Calculated properties

- silicon carbodiimide nitride (Si$_{2}$CN$_{4}$) [Aea2], Se substitutional on N, on the 8b site with 1 C neighbours at a mean 1.21 Å: r2SCAN meta-GGA unpaired electrons (charge +1) 0.0, unpaired electrons (charge 0) 1, unpaired electrons (charge -1) 0.0, local moment on the Se atom (charge 0, in its PAW sphere) 0.17 μB